Simulation summary

Q: What does r2SCAN give for a Li interstitial defect in periclase (magnesium oxide)?
A: The QTAIM charge of the Li atom with the defect in the +1 charge state is 0.82 e.

Q: What does DD-PBE0 give for interstitial H in amorphous In-Ga-Zn oxide (In:Ga:Zn = 10:1:1) (177-atom sample no. 2, Fermi level at the conduction band minimum, against ½H2) (remark: a learned potential made the glass; not checked against measurements)?
A: The formation energy at the most stable site in charge state +1 is -1.49 eV and the formation energy E_f at the most favorable site for charge -1, with the -1 state restricted to the hydride is 0.44 eV.

Q: What does DD-PBE0 give for nitrogen substituting for oxygen in amorphous indium gallium zinc oxide (In:Ga:Zn = 2:1:3) (at an O site originally bonded to Ga at 1.87 Å, Zn at 1.97 Å, Zn at 2.02 Å, Zn at 2.20 Å) (remark: a learned potential made the glass; not checked against measurements, and a related check on crystals missed; a single hole may be bound too weakly; one site in one model)?
A: The correlation energy U including structural relaxation is -0.03 eV.

Task: estimate the RPBE//rev-vdW-DF2 result for the reaction cyclo[CH(O)CH2CH2CHCHCH2CH2CH]* + O* → cyclo[CCH2CH2CH(O)CHCH2CH2CH]* + OH* on Rh(111).
Answer: Ea relative to separately adsorbed reactants 1.22 eV

Q: What does PBEsol give for N migration by the vacancy mechanism in 4H-SiC (P63mc) (path: the lowest for long-range travel within one plane, on C's site, paired with a vacancy of C, charge -1) (remark: a rival form or path lies close; not checked against measurements)?
A: The lowest principal value of the elastic dipole difference, saddle point minus orientation-averaged ground state (positive = expansive) is -15.3 eV, the ΔP2 (ΔP1 ≤ ΔP2 ≤ ΔP3), principal values of the saddle-point elastic dipole minus the orientation-averaged ground-state dipole, positive = expansive is 11.6 eV and the highest principal value of the activation elastic dipole tensor (saddle point minus orientation-averaged ground state, positive for expansion) is 19.3 eV.

Task: estimate the PBE0-D3(BJ)/SMD//B3LYP-D4 result for Si–N bond cleavage in the silicon oxynitride cluster model Si(OSiH₃)(NH₂)₂-NHSiH₃ by HF₂⁻ in aqueous solution (3 further explicit waters, etchant at 1 mol/L, associative path) (remark: this method missed its lab check; in ωB97M-V/SMD it lies below a neighboring minimum, so is no barrier from that side).
Answer: free energy of the hydrogen-transfer transition state TS2 with respect to the isolated reactants at 25 °C 42.4 kJ mol⁻¹ and ΔG(TS3, H transfer) vs. separated reactants at 25 °C 44.6 kJ mol⁻¹

Q: What does ωB97M-V/SMD//B3LYP-D4 give for the first transition state in the aqueous cleavage of the Si-Si bond of Si(OSiH3)(SiH3)2-SiH3 (a cluster model of silicon under its native oxide) by F⁻ (3 further explicit waters, etchant at 1 mol/L, associative path; at this point: Si-F forms)?
A: The Wiberg bond index of the Si–Si bond to the leaving group is 0.95, the charge of the central Si in Knizia's intrinsic atomic orbital scheme is 0.60 e, the q_IAO(leaving Si) is 0.36 e and the bond order (Wiberg) of the nascent Si–F bond is 0.16.

Q: What does PBEsol give for the Cd impurity on the (111) surface of cubic Ni (nickel) (Fm3̄m) (unreconstructed, with the B step (close-packed, with a triangular microfacet), on the vicinal (332) surface with terraces 11.3 Å wide, one Cd per 7.3 Å of step, with Cd in place of a step-edge Ni atom) (remark: converged only to about 0.04 eV)?
A: The work function minus that of the bare surface is -0.14 eV.

Task: estimate the transition-state theory on optB88-vdW//r2SCAN+rVV10 result for HfCl4 adsorbed on Co(0001) with 1 ML of H in fcc hollow sites (0.84 nm² cell, gas at 10 Pa) (remark: not checked against measurements; another reaction may be faster).
Answer: log₁₀ of the equilibrium fractional surface coverage of the undissociated molecule at 250 °C, reactions excluded -7.7

Task: estimate the rev-vdW-DF2 result for decomposition of surface-bound Ru(cyclo-CH₂CHCHCHCHCH) to adsorbed Ru and adsorbed cyclo-CH₂CHCHCHCHCH on ruthenium (101̄5) (remark: this method missed its lab check; DFT didn't follow the whole path).
Answer: forward activation barrier from the adsorbed reactant 1.11 eV

Task: estimate the r2SCAN+rVV10//rev-vdW-DF2 result for the reaction Al(N(CH3)2)3* + ScCp2Cl* → Al(N(CH3)2)3Cl* + ScCp2* on Al/Sc-terminated Al3Sc(111) (remark: this method puts whole depositions too far uphill).
Answer: ΔE of reaction with adsorbates at infinite separation -0.01 eV

Q: What does HSE06 give for Cd at the Hf position in monoclinic hafnium oxide (P2₁/c)?
A: The shortest Cd–O bond length, q = -2 is 2.16 angstrom and the displacement of Cd from the lattice site in charge state -2 is 0.07 angstrom.

Q: What does PBE0-D3(BJ) give for the gas-phase reaction IrCp(CO)(py) → IrCp(py) + CO (py: pyridine)?
A: The Ir-L bond length in the reactant (L = leaving ligand, bound through C) is 1.810 angstrom, the Wiberg-Mayer bond order to the leaving group (total) is 1.33, the relaxed force constant of the dissociating bond is 479 N/m, the total Bader charge of the departing ligand in the reactant complex is -0.30 e and the electronic bond dissociation energy without fragment relaxation is 355 kJ mol⁻¹.

Q: What does RPBE on rescaled r2SCAN geometries give for an isolated [110] wire in vacuum, 0.8 nm in diameter, of tetragonal CuAl₂ (copper dialuminide) (I4/mcm) (30 atoms per repeat, as Al20Cu10) (remark: not checked against measurements)?
A: The E − E_bulk per atom at 0 K is 0.523 eV atom⁻¹ and the excess energy per unit nominal surface area at 0 K is 1.13 J m⁻².

Task: estimate the r2SCAN result for an isolated [100] wire in vacuum, 0.77 nm in diameter, of orthorhombic NiSi (nickel monosilicide) (Pnma) (20 atoms per repeat, as Ni10Si10) (remark: partly reconstructed from the ideal cut).
Answer: average relaxation-induced bond strain with respect to the ideal as-cut geometry 0.3 % and greatest width of the nanowire between atomic centres 6.7 angstrom

Q: What does B2GP-PLYP-D3(BJ)//ωB97X-D3(BJ) give for H⁻ production by DEA to gas-phase SbH₂(SiH₃) with SbH(SiH₃) as the neutral fragment (remark: not checked against measurements)?
A: The Eth (thermochemical, 0 K) is 2.17 eV.

Q: What does HSE06-D3(BJ)//r2SCAN+rVV10 give for the reaction C6H6N* + H* → aniline at a full inhibitor layer of aniline (bound by aniline + OH* → C6H6N* + H2O; 3.6 per nm²) on wurtzite-type CoO(0001) surface with a bridging OH coverage of 5.7 nm⁻² (model of the native oxide of Co) (1.40 nm² cell) (remark: r2SCAN+rVV10 missed its lab check on layers' densities and losses; a lower path may exist)?
A: The Ea is 0.90 eV.

Task: estimate the r2SCAN+rVV10 result for Ti_1 on Pt(111) (remark: the program warned about an electronic state).
Answer: d_min(adatom–Pt) at the lowest-energy adsorption site 2.33 angstrom, zad − z_top(clean) at the lowest-energy site 1.64 angstrom, Bader charge in the ground-state adsorption site 1.46 e, absolute Hirshfeld spin moment of the adatom at its most stable site 0.00 μ_B and hcp-hollow energy minus fcc-hollow energy -0.029 eV

Task: estimate the scalar-relativistic r2SCAN result for an isolated Mn⁰–Ni⁰ atom pair (lowest electronic state found).
Answer: gap from the lowest to the next electron configuration found with the atoms 2 Å apart 0.13 eV

Q: What does optB88-vdW//r2SCAN+rVV10 give for the reaction O-[C3H9Si]* + Ru(EtCp)2 → O-Ru(EtCp)* + [C3H9Si]EtCp (Ru(EtCp)2 = bis(ethylcyclopentadienyl)ruthenium) at a full inhibitor layer of (diethylamino)trimethylsilane (bound by SiMe3(NEt2) + H* → SiC3H9* + C4H11N; 2.8 per nm²) on amorphous SiO2 with 4.1 OH per nm² (1.45 nm² cell) (remark: not checked against measurements; a structure isn't fully relaxed; from a constrained structure, not a true saddle; one patch of a glass that a learned potential made; the slab has a lower form)?
A: The apparent activation energy relative to the separated reactants is 2.03 eV and the barrier height measured from the adsorbed state is 2.89 eV.

Task: estimate the r2SCAN result for P21/c HfO₂ with 6.25% of the cations replaced by Sc, charge-balanced by O vacancies at 1.56% site concentration (clamped to the polar phase's (001) plane at +1% biaxial strain, in its own lowest orientation, one quasi-random Hf30Sc2O63 cell) (remark: not checked against measurements).
Answer: shortest cell edge in the pseudocubic setting 5.080 angstrom, middle pseudocubic lattice parameter 5.241 angstrom and longest pseudocubic lattice constant 5.292 angstrom

Q: What does r2SCAN give for an O atom (bonded to 2 In, 1 Ga and 1 Zn at 1.88 to 2.39 Å) in amorphous oxide with a metal composition of In:Ga:Zn = 2:1:1 (defect-free, quenched sample 6) (remark: such values missed their lab check; a learned potential made the glass)?
A: The NQCC C_Q for ¹⁷O is -3.04 MHz and the quadrupolar asymmetry parameter ηQ is 0.48.

Task: estimate the HSE06 on r2SCAN geometries result for an O atom (bonded to 3 Ga; 2.66 Å from the defect) at an O vacancy holding two H (charge 0; as two H on metals; the missing O was bonded to 3 Ga; nearest metals Ga at 1.6 Å, Ga at 2.0 Å, Ga at 2.1 Å, Ga at 3.5 Å and Ga at 3.5 Å) in amorphous Ga-Zn oxide (Ga:Zn = 5:1) (remark: such values missed their lab check; a learned potential made the glass).
Answer: NQCC C_Q for ¹⁷O 4.45 MHz

Task: estimate the RPBE on rev-vdW-DF2 geometries result for single Cr atom on unsupported 1H-phase TaS₂ monolayer with one Ta atom removed (remark: the same calculation in r2SCAN+rVV10 missed its lab check).
Answer: E_ads at the most favorable site, referenced to the isolated atom, positive for binding 7.85 eV and energy change from an adatom on the pristine sheet to the most stable site -4.96 eV